Simulation summary

HSE06 run on MgZn7Se8 in F-43m, Bi on Zn's site, an ordered alloy, on the 4b site with 4 Se neighbours at a mean 2.47 Å, with the pure elements as reservoirs (remark: not checked against measurements) finished: formation energy with Fermi level in mid gap = 2.35 eV, most stable charge with Fermi level in mid gap = 1 e, formation energy with Fermi level at valence band top (charge +1) = 1.10 eV, formation energy with Fermi level at valence band top (charge 0) = 3.22 eV
r2SCAN+rVV10 run on one He atom on defective freestanding ML 1H-MoTe2 (single Te vacancy in the top plane), in its physisorption well on the upper side finished: height above the sheet's mid-plane = 4.34 Å, lateral distance from the defect's centre = 0.05 Å, Bader charge of He = -0.01 e, shortest distance from the guest He to the sheet's Te = 4.14 Å, largest displacement of an atom of the sheet = 0.00 Å, net spin moment = 0.00 μB
r2SCAN+rVV10 run on amorphous TiSi2O6, reaction Si-O + H2O → Si-OH + H-O of one molecule with one Si-O bond, at one 1.64 Å bond picked for a low product, with the attacked Si bonded to 4 O, and the leaving O to 1 Si and 1 Ti at an angle of 140° to the bond, before the molecule comes (remark: a learned potential made the glass) finished: Bader charge of the attacked Si = 3.25 e, Bader charge of the leaving O = -1.39 e
PBEsol run on tetragonal (P42/nmc) ZrO2 with La on 9.38% of the cation sites and V on 9.38% of the cation sites, stress-free, one quasi-random Zr26La3V3O64 cell (remark: not checked against measurements; the tetragonal cell is distorted, and is tetragonal only on average) finished: shortest edge of the pseudocubic cell = 5.123 Å, middle edge of the pseudocubic cell = 5.154 Å, longest edge of the pseudocubic cell = 5.208 Å
r2SCAN on HSE06 geometries run on baddeleyite-type hafnium(IV) oxide, Ti incorporated on the Hf sublattice paired with S incorporated on the O sublattice, charge +1, spin 1/2, on the O site with 3 Hf at a mean 2.08 Å, about C1 symmetry, nucleus: O with 2 Hf at 2.06 to 2.09 Å, 1 Ti at 2.19 Å and 1 S at 2.27 Å, 2.27 Å from the atom with the most spin (remark: this charge is never the stable one) finished: quadrupole coupling eQVzz/h of ¹⁷O = -3.87 MHz, net spin on the atom (in its Voronoi cell) = 0.302 electrons
r2SCAN on r2SCAN+rVV10 geometries run on AlN(0001) slab with three F adatoms per four first-layer Al atoms, surface Al atom (bonded to 3 N, and to Cl of the adsorbate; 1.8 Å below the adsorbate-free surface's top heavy atom) beside intact adsorbed SiMe3Cl, coverage 1.00 per nm² (remark: the slab has an unscreened polarization field; at best metastable, as a reacted form is lower; a bond of the surface opens) finished: Bader charge of Al (ground state) = 2.39 e, Bader charge of Al (with the core hole, counting its charge) = 2.62 e
transition-state theory with Eckart tunneling on PW6B95-D3(BJ)//ωB97X-D3(BJ) run on gas-phase protolysis NbH3Cp2 + HCOOH → NbH2(HCOO)Cp2 + H2 (remark: the same calculation in ωB97M-V missed its lab check on rates) finished: log10 of the rate constant in cm³ molecule⁻¹ s⁻¹ (100 °C, high-pressure limit) = -26.0, log10 of the rate constant in cm³ molecule⁻¹ s⁻¹ (200 °C, high-pressure limit) = -23.4, log10 of the rate constant in cm³ molecule⁻¹ s⁻¹ (300 °C, high-pressure limit) = -21.7, log10 of the rate constant in cm³ molecule⁻¹ s⁻¹ (400 °C, high-pressure limit) = -20.4
PBEsol run on polar orthorhombic (Pca21) HfO2 with Ca on 3.12% of the cation sites and W on 3.12% of the cation sites, stress-free, one quasi-random Hf30CaWO64 cell (remark: not checked against measurements) finished: Hill bulk modulus = 208 GPa, Hill shear modulus = 108 GPa